First-principles data

DFT-HSE06 run on N on O's site in amorphous Ga2O3, at an O site originally bonded to Ga at 1.82 Å, Ga at 1.91 Å, Ga at 1.95 Å (remark: a learned potential made the glass; not checked against measurements, and a related check on crystals missed; the RPA puts such levels lower in energy; one site in one model) finished: (-/+) defect level below the bottom of the conduction band = 1.39 eV
DFT-r2SCAN run on interstitial O in amorphous InGaZnO4 of low density (5.53 g/cm³), at a site where it rests at charge 0 as a peroxide ion, with O bonded to Ga at 1.87 Å, Zn at 1.95 Å, and O bonded to Zn at 1.96 Å, Zn at 2.19 Å (remark: a learned potential made the glass; not checked against measurements, and a related check on crystals missed; a single hole may be bound too weakly; one site in one model; includes a lasting rearrangement of the glass) finished: (-/0) defect level below the bottom of the conduction band = 1.15 eV, (-/0) defect level above the top of the valence band = 0.35 eV
DFT-HSE06 run on N on O's site in amorphous In-Ga oxide (In:Ga = 3:1), at an O site originally bonded to Ga at 2.01 Å, In at 2.07 Å, In at 2.08 Å, In at 2.28 Å (remark: a learned potential made the glass; not checked against measurements, and a related check on crystals missed; a single hole may be bound too weakly; one site in one model) finished: (0/+) defect level below the bottom of the conduction band = 0.29 eV, (-/0) defect level below the bottom of the conduction band = 0.92 eV, (0/+) defect level above the top of the valence band = 1.92 eV, (-/0) defect level above the top of the valence band = 1.29 eV
HISS run on F_O defect in a-In-Ga-Zn-O with a cation ratio of In:Ga:Zn = 3:2:1, O site coordinated by one Ga (1.89 Å), one Zn (1.94 Å) and two In (2.18, 2.49 Å) in the pristine host (remark: a learned potential made the glass; not checked against measurements; one site in one model) finished: (-/+) defect level below the bottom of the conduction band = -0.95 eV
DD-PBE0 run on F_O defect in a-In-Ga-Zn-O with a cation ratio of In:Ga:Zn = 5:1:6, where the host O had bonds of 1.90, 1.97, 2.11 and 2.12 Å to Ga, Zn, In and Zn, respectively (remark: a learned potential made the glass; not checked against measurements; one site in one model; includes a lasting rearrangement of the glass) finished: (-/+) defect level below the bottom of the conduction band = -0.91 eV
DD-PBE0 run on O_i in a-In-Ga-Zn-O (In:Ga:Zn = 1:3:2), at a site where it rests at charge 0 as a peroxide ion, with O bonded to Zn at 1.98 Å, Zn at 2.07 Å, and O bonded to Ga at 1.85 Å, Ga at 2.13 Å (remark: a learned potential made the glass; not checked against measurements, and a related check on crystals missed; a single hole may be bound too weakly; one site in one model; includes a lasting rearrangement of the glass) finished: (-/0) defect level below the bottom of the conduction band = 1.35 eV, (2-/-) defect level below the bottom of the conduction band = 1.91 eV, (-/0) defect level above the top of the valence band = 2.72 eV, (2-/-) defect level above the top of the valence band = 2.16 eV
DFT-r2SCAN run on O_i in a-In-Ga-Zn-O (In:Ga:Zn = 5:1:3), at a site where it rests at charge 0 as a peroxide ion, with O bonded to Ga at 1.92 Å, In at 2.46 Å, In at 2.61 Å, and O bonded to Zn at 2.11 Å, In at 2.15 Å (remark: a learned potential made the glass; not checked against measurements, and a related check on crystals missed; a single hole may be bound too weakly; one site in one model) finished: (-/0) defect level below the bottom of the conduction band = 0.68 eV, (2-/-) defect level below the bottom of the conduction band = 0.67 eV, (-/0) defect level above the top of the valence band = 0.31 eV, (2-/-) defect level above the top of the valence band = 0.32 eV
DFT-HSE06 run on F_O defect in a-In-Ga-Zn-O with a cation ratio of In:Ga:Zn = 2:1:3, first shell of the O site before the defect is introduced: Zn at 1.89 Å, In at 2.05 and 2.12 Å (remark: a learned potential made the glass; not checked against measurements; one site in one model; includes a lasting rearrangement of the glass) finished: (-/+) defect level below the bottom of the conduction band = -1.02 eV
DFT-HSE06 run on O2 interstitial in amorphous In-Zn oxide with a cation ratio of In:Zn = 1:1, at a site beside a void where it rests at charge -1 as a superoxide ion, with O bonded to Zn at 1.99 Å, Zn at 2.09 Å, and O bonded to Zn at 2.32 Å, In at 2.41 Å (remark: a learned potential made the glass; not checked against measurements, and a related check on crystals missed; one site in one model; includes a lasting rearrangement of the glass) finished: (2-/-) defect level below the bottom of the conduction band = 0.83 eV
HISS run on F on O's site in amorphous In-Zn oxide (In:Zn = 1:5), at an O site originally bonded to Zn at 1.98 Å, In at 2.09 Å, In at 2.10 Å (remark: a learned potential made the glass; not checked against measurements; one site in one model; includes a lasting rearrangement of the glass) finished: (-/+) defect level below the bottom of the conduction band = -0.23 eV
HISS run on an interstitial O2 molecule in amorphous In-Ga-Zn oxide (In:Ga:Zn = 1:2:1), mean over sites beside voids (remark: a learned potential made the glass; not checked against measurements, and a related check on crystals missed) finished: (2-/0) defect level below the bottom of the conduction band = 1.10 eV, (-/0) defect level below the bottom of the conduction band = 1.25 eV, (2-/-) defect level below the bottom of the conduction band = 0.95 eV
DFT-r2SCAN run on Cl_O defect in a-In-Ga-Zn-O with a cation ratio of In:Ga:Zn = 1:1:4, in place of an O atom that was bonded to two Zn (1.97, 1.97 Å) and two In (2.08, 2.48 Å) (remark: a learned potential made the glass; not checked against measurements; one site in one model; in a larger cell the conduction band may take its electrons; includes a lasting rearrangement of the glass) finished: (-/+) defect level below the bottom of the conduction band = -1.32 eV
HSE06 (relaxed in HSE06) run on N_O defect in a-In-Zn-O (In/Zn = 5/1), O site, first-shell In at 2.08, 2.13, 2.17 and 2.27 Å in the undefected cell (remark: a learned potential made the glass; not checked against measurements, and a related check on crystals missed; one site in one model) finished: (0/+) defect level below the bottom of the conduction band = 0.42 eV, (-/0) defect level below the bottom of the conduction band = 0.77 eV, (-/+) defect level above the top of the valence band = 1.23 eV, (0/+) defect level above the top of the valence band = 1.41 eV, (-/0) defect level above the top of the valence band = 1.05 eV
HISS run on F on O's site in amorphous In-Ga oxide (In:Ga = 2:1), at an O site originally bonded to Ga at 1.87 Å, Ga at 1.89 Å, In at 2.41 Å, In at 2.47 Å (remark: a learned potential made the glass; not checked against measurements; one site in one model) finished: (-/+) defect level below the bottom of the conduction band = 0.05 eV
DFT-r2SCAN run on an O vacancy in amorphous In-Ga oxide (In:Ga = 1:5), 180-atom sample no. 1 (remark: a learned potential made the glass; not checked against measurements; the RPA puts such levels lower in energy) finished: +2/0 transition level depth below the conduction band edge, from the global-minimum site of each charge state = -0.24 eV
DD-PBE0 run on interstitial O in amorphous In-Ga-Zn oxide (In:Ga:Zn = 1:1:2), at a site where it rests at charge 0 as a peroxide ion, with O bonded to Ga at 1.94 Å, Zn at 1.98 Å, Zn at 2.24 Å, and O bonded to Zn at 2.09 Å, Zn at 2.22 Å (remark: a learned potential made the glass; not checked against measurements, and a related check on crystals missed; one site in one model) finished: (2-/0) defect level below the bottom of the conduction band = 1.53 eV, (2-/0) defect level above the top of the valence band = 1.92 eV